When an Al atom (bonded to 3 Cl, and to O of the surface) of intact adsorbed AlCl3 on dehydrated amorphous SiO2 with strained, exposed Si sites and 1.4 free OH/nm² (coverage = 0.69/nm2) is calculated with r2SCAN+rVV10 (remark: one small patch, and a learned potential made the glass; the surface is metastable, as it has a lower form; at best metastable, as a reacted form is lower), the smallest bonded Al–Cl distance is 2.10 Å, the Al-Cl bond length (max) is 2.12 Å, the bond length between adsorbate Al and surface O is 1.91 Å and the perpendicular height above the outermost heavy atom of the adsorbate-free substrate is 0.3 Å.

We ran r2SCAN+rVV10 on an Al atom (bonded to 3 Cl, and to Ir of the surface) of intact adsorbed AlCl3 on bare Ir(111) (coverage 0.98 per nm²) and found that its smallest bonded Al–Cl distance is 2.10 Å, its Al-Cl bond length (max) is 2.25 Å, its bond length between adsorbate Al and surface Ir is 2.43 Å and its perpendicular height above the outermost heavy atom of the adsorbate-free substrate is 2.3 Å.

When an Al atom (bonded to 3 Cl, and to O of the surface) of intact adsorbed AlCl3 on OH-terminated amorphous Al2O3 (7.2 OH nm⁻²) (coverage = 0.90/nm2) is calculated with r2SCAN+rVV10 (remark: one small patch, and a learned potential made the glass; the surface is metastable, as it has a lower form; a bond of the surface opens), the smallest bonded Al–Cl distance is 2.11 Å, the Al-Cl bond length (max) is 2.14 Å, the bond length between adsorbate Al and surface O is 1.80 Å and the perpendicular height above the outermost heavy atom of the adsorbate-free substrate is 0.8 Å.